{"formula": "oxygen vacancy in amorphous indium–gallium–zinc oxide (In:Ga:Zn atomic ratio 1:3:2)", "xc": "DD-PBE0 + transition-state theory with r2SCAN prefactors", "remark": "a learned potential made the glass; not checked against measurements", "inter-sample standard deviation of the diffusivity activation energy, charge state +2, between 100 and 400 °C [eV]": 0.24}
{"formula": "COF2 adsorbed on the hydroxylated α-Al2O3 (0001) surface (15.3 bridging OH nm⁻²)", "case": "molecular adsorption, coverage 0.73 nm⁻²", "xc": "r2SCAN+rVV10", "surface distortion energy [eV]": 0.05, "adsorbate deformation energy [eV]": 0.08, "interaction term of the adsorption energy, with adsorbate and surface in their deformed geometries [eV]": -0.71, "ΔEc,nl on adsorption (nonlocal dispersion term) [eV]": -0.20, "ΔZPE_ads [eV]": 0.03, "maximum harmonic frequency of the adsorbate [cm⁻¹]": 1892}